Task: estimate the LC-ωPBE-D3(BJ)/SMD//B3LYP-D4 result for cleavage of the B–N bond between B(NH2)2 and NHB(NH2)2 by H3PO4 (aq), cluster model of BN (with 3 extra explicit water molecules and 1 M etchant, via an associative route) (remark: this method missed its lab check; probably overstates the barrier, as another protonated group would leave first).
Answer: maximum Gibbs energy rise from the reactants or any minimum to a later transition state at 25 °C 57.7 kJ/mol and log10 of the per-bond transition state theory rate in s⁻¹ at 25 °C in 1 M etchant 2.7

Task: estimate the r²SCAN+rVV10 result for the band of the rock of CH3 bonded to Si (the highest in wavenumber of 3 such; 3 modes per cell) at the reacting site after the step SiMe3(NMe2) → SiMe3* + NMe2* on clean β-Ga2O3(010) surface (in-plane cell area of 1.4 nm²) (remark: such values missed their lab check in r2SCAN+rVV10; the product may have lower forms).
Answer: harmonic vibrational frequency (intensity-weighted average) 850 cm-1 and ν̃_harm with H replaced by ²H 747 cm-1

Q: What does ωB97M-V/SMD//B3LYP-D4 give for the aqueous reaction SiF3-NHSiH3 + F⁻ (Si–N cleavage, SiN_x cluster model) (with 4 extra explicit water molecules and 1 M etchant, via an associative route) (remark: this method missed its lab check; ωB97M-V's Si-N barriers are far below those from measured etch rates)?
A: The maximum Gibbs energy rise from the reactants or any minimum to a later transition state at 25 °C is 45.8 kJ/mol and the log10 of the per-bond transition state theory rate in s⁻¹ at 25 °C in 1 M etchant is 4.8.

Q: What does r²SCAN on HSE06 geometries give for the Si–Sc complex (Si_Al–Sc_Al) in w-AlN (charge 0, spin 1/2, about C1 symmetry, nucleus: Al with 4 N at 1.86 to 1.91 Å, 5.29 Å from the atom with the most spin) (remark: the isotropic part lacks core polarization)?
A: The ²⁷Al isotropic hyperfine coupling constant is 33.4 MHz and the ²⁷Al dipolar hyperfine coupling b (A∥ = a_iso + 2b) is 1.57 MHz.

Task: estimate the HISS result for the vacancy–C complex (V_O–C_Al) in α-Al2O3 [#167] (spin magnetic moments of 1 and 2 μB in charge states 0 and -1, respectively) (remark: it has rearranged away from the named sites; one charge is never the lowest (negative U); the same atoms are lower as another defect; this method missed its lab check).
Answer: (0/-) level relative to the valence band maximum 4.99 eV and (0/-) level's depth below the conduction band minimum 4.45 eV

Task: estimate the RPBE result for GeTe [#160] (polar rhombohedral structure, [2-1-10] uniaxial tension, remaining stresses fully relaxed) (remark: past the first instability in r2SCAN).
Answer: true tensile stress σ at ε = 20% 6.58 GPa, true tensile stress σ at ε = 22.5% 6.49 GPa and true tensile stress σ at ε = 25% 5.72 GPa

Task: estimate the DFT-PBEsol result for the Ni vacancy on Ni/Si-terminated δ-Ni2Si(011) (unreconstructed, termination with the lowest surface energy) (remark: the same calculation in r2SCAN missed its lab check on pure metals' adatoms; a lower path may exist; may depend on the cell's size; may not be converged with the cell's size; this ideal face wouldn't be stable in equilibrium).
Answer: energy barrier to migration parallel to [100] 1.53 eV and migration barrier perpendicular to [100] 1.42 eV

Task: estimate the B3LYP-D4/C-PCM with 12 explicit outer waters result for [Ba(HPO4)(H2O)7]⁰(aq) (dodecahedral, singlet, ligand bound by 1 phosphoryl O, protonated at phosphoryl O; ligand, in any protonation state: phosphate).
Answer: ⟨r(Ba–O_phosphoryl)⟩ 2.696 angstrom, average Ba–OH₂ bond length 2.877 angstrom, number of hydrogen bonds donated to outer-sphere water molecules 11 and number of H-bonds accepted from outer-shell waters 10

Task: estimate the rev-vdW-DF2 result for the band of the antisymmetric Hf-N stretch of N bonded to two C and Hf (mixed with the rock of CH3 bonded to N; symmetric N-C stretch of CH3 bonded to N; one mode per cell) at the reacting site after the step La-O-H* + Hf(NMe2)4 → La-O-Hf(NMe2)3* + HNMe2 (earlier: LaCp3 binds at O-H and loses Cp as CpH, then H2O replaces the grafted group's Cp with OH, releasing CpH (twice)) on alpha-cristobalite SiO2 (101) surface carrying 4.9 × 10¹⁴ single silanols/cm² (in-plane cell area of 1.6 nm²) (remark: other bonds also changed, which the equation doesn't show; the product may have lower forms).
Answer: average length of the stretching bonds 2.045 angstrom

Q: What does r²SCAN molecular dynamics give for the recoil ejection of H from the surface of initially clean asymmetric-dimer Si(100)-p(2×2) with HBr added to a coverage of 5.1 × 10¹⁴ cm⁻² (3.932 eV primary knock-on atom H, 1.07 Å deeper than the outermost atom, 1 H–Si bond to the slab, directed along the normal toward vacuum, 1.18 nm² cell, 0 K, one simulation)?
A: The instantaneous restoring force experienced by H at time 84.98 fs is 0.00 eV/Å and the instantaneous restoring force experienced by H at time 96.96 fs is 0.02 eV/Å.

Q: What does DD-r²SCAN give for a Ru substitutional on Ti (Ru_Ti) in tetragonal O3SrTi [#140] (spin magnetic moments of 1 and 0 μB in charge states -1 and -2, respectively) (remark: depends on the cell's size; may include a distortion of the host itself)?
A: The (-/2-) level relative to the valence band maximum is 2.98 eV and the (-/2-) level's depth below the conduction band minimum is 0.77 eV.

Q: What does DFT (LDA) give for the tetragonal polymorph of HfO2 (P42/nmc) with 3.12% of its cation sites taken by Ba and 3.12% by W (no applied stress, one SQS realization with cell contents Hf30BaWO64) (remark: the same calculation in r2SCAN+rVV10 missed its lab check; the tetragonal cell is distorted, and is tetragonal only on average)?
A: The energy relative to the polar orthorhombic Pca2_1 phase is 35.3 meV per formula unit.

Q: What does r²SCAN+rVV10 give for Pd/Pd(111), single adatom at a B-type step (remark: this method missed its lab check on barriers; the slab's magnetism may be an artefact)?
A: The upper-terrace diffusion barrier (hopping) is 0.130 eV, the barrier to adatom hopping along the ascending step edge, on the lower terrace side is 0.487 eV, the hopping barrier for interlayer transport down the step, measured from the upper-edge site is 0.657 eV, the ES barrier for descent by hopping, E_saddle(step) − E_saddle(terrace) is 0.617 eV, the energy barrier for an adatom at the upper step edge to descend by exchange with a step-edge atom is 0.231 eV and the Schwoebel barrier for exchange at the step edge (descent saddle less terrace saddle) is 0.190 eV.

Q: What does HSE06 on r²SCAN+rVV10 geometries give for Sn:ZrO2 in the antipolar Pbca phase, 6.25 cation% Sn (in-plane lattice fixed to the polar phase's (001) plane at -2% biaxial strain, most stable orientation of this phase, one Zr30Sn2O64 special quasirandom structure) (remark: not checked against measurements)?
A: The offset of the highest occupied level from that of the polar Pca2_1 film, aligned at the anions is -0.11 eV and the lowest unoccupied level relative to that of the polar Pca21 film, aligned at the anions is -0.26 eV.

Q: What does r²SCAN-D4//ωB97X-D3(BJ) give for the gas-phase dissociation Ni(allyl)(hfac) → Ni(allyl) + hfac (hfac: hexafluoroacetylacetonato) (remark: not checked against measurements)?
A: The BDE at 0 K is 5.31 eV.

Q: What does rev-vdW-DF2 give for Al(C2H5)3 adsorbed on Al-terminated γ-TiAl(110) precovered with 2.9 CH3CH(CH3)O per nm² (in-plane cell area 1.37 nm²) (remark: it may split as it lands)?
A: The shortest aluminum-aluminum bond from adsorbate to surface is 3.06 angstrom, the maximum Al-C bond length within the adsorbate is 2.05 angstrom and the internal C-C bond length of the adsorbate is 1.54 angstrom.

Task: estimate the rev-vdW-DF2 result for the bond-breaking step RhCl(PF3)2* → Rh(PF3)2* + Cl* on aluminum-precovered rhodium (111), 11.4 Al nm⁻² (in-plane cell area 1.57 nm²) (remark: the surface itself rearranges; counts from the reactant's rearranged layer; the top may be too high, as its layer is in a higher form than the reactant's; the search may have missed a lower arrangement of the layer).
Answer: Rh–Cl distance in the transition state, breaking bond 3.10 angstrom, rigid-slab imaginary frequency at the first-order saddle point, given as a positive number 56 cm-1, net atomic Bader charges summed over the adsorbate in the transition state -2.29 e and ΔE_ZPE‡ for the forward reaction -0.01 eV

Task: estimate the LAK with a full core hole on r²SCAN geometries result for the mean spectrum of 8 random O atoms in amorphous In-Ga oxide (In:Ga = 2:1) (defect-free, quenched sample 2, 1 eV broadening, energy scale calibrated to ZnO's measured peak) (remark: such values missed their lab check; a learned potential made the glass).
Answer: rising-edge energy at 0.25 Mb in the O K-edge absorption spectrum 531.94 eV, centroid energy of the O K-edge absorption spectrum between 528 and 548 eV 538.48 eV, O K-edge NEXAFS peak position (1st of 2) 534.5 eV and O K-edge absorption peak energy (2nd of 2 peaks) 538.4 eV

Task: estimate the HSE06 (relaxed in HSE06) + transition-state theory with r²SCAN prefactors result for interstitial H in amorphous In-Ga-Zn oxide (In:Ga:Zn = 2:2:1) (168-atom sample no. 5) (remark: a learned potential made the glass; the activation energy is too high, to judge by measurements).
Answer: log D0 (base 10, D0 in cm²/s) from the Arrhenius relation D = D0 exp(-Ea/kT), q = +1, 100 to 400 °C -0.7

Q: What does DFT (LDA) give for O-deficient orthorhombic Pca2_1 ZrO2 with uncompensated vacancies on 3.12% of the O sites (Zr32O62 supercell of a (111) film at -2% biaxial strain, uniform switching path through the tetragonal structure) (remark: not checked against measurements)?
A: The ferroelectric switching energy barrier is 37.2 meV per formula unit, the energy difference between the reversed and initial states at fixed dopant positions is -2.1 meV per formula unit and the Ps along c (ΔP/2) is 63.9 μC/cm².

Task: estimate the optB88-vdW//rev-vdW-DF2 result for the reaction Mo(acac)3* → Mo(CH3C(O)CC(CH3)O)(acac)2* + H* on Mo(110) precovered with 6.8 NH per nm² (1.75 nm² cell, acac: acetylacetonate) (remark: the same calculation in rev-vdW-DF2 missed its lab check on clean surfaces' barriers).
Answer: energy barrier for the surface reaction from the adsorbed initial state 0.52 eV, transition-state energy referenced to the vapour-phase reactant -3.59 eV and change in apparent activation energy relative to the clean surface, both measured from the gas phase 2.27 eV

Task: estimate the r²SCAN+rVV10 result for a Hf atom (in C7H12HfNO; bonded to O, N and 5 C, and to 3 O of the surface) of the adsorbed product of the step O-Hf(C5H5)(NMe2)2* + H2O → O-Hf(C5H5)(NMe2)(OH)* + HNMe2 (earlier: HfCp(NMe2)3 binds at O-H and loses NMe2 as HNMe2) on hydroxylated hexagonal La2O3(0001), with 10.0 OH per nm² (coverage 0.83 per nm²) (remark: one of several forms of this termination; the surface is metastable, as it has a lower form; the product may have lower forms).
Answer: height z (z = 0 at the top heavy atom of the adsorbate-free surface) 1.0 angstrom

Q: What does RPBE on rescaled r²SCAN geometries give for F trapped at a vacancy of Mo in Mo2C [Pbcn] (remark: not checked against measurements)?
A: The log10 of the vacancy-to-host-atom ratio at which half of the fluorine is trapped at 100 °C is -31.7, the log10 of the vacancy-to-host-atom ratio at which half of the fluorine is trapped at 400 °C is -17.5 and the log10 of the vacancy-to-host-atom ratio at which half of the fluorine is trapped at 800 °C is -10.9.

Q: What does TASK give for oxygen interstitial near the heterointerface of an amorphous Al2O3 film on amorphous InGaZnO4 (z = 0.9 Å into a-Al2O3 (z = 0 at interface 2), nearest bonded atoms 2 O at q = +2 and 3 Al at q = -2) (remark: one site in one model; shallow levels aren't counted; its depth differs with its charge)?
A: The stable charge state q at EF = EV (amorphous InGaZnO4) is 1 e and the stable defect charge for the Fermi level at the bottom of the conduction band of amorphous InGaZnO4 is -2 e.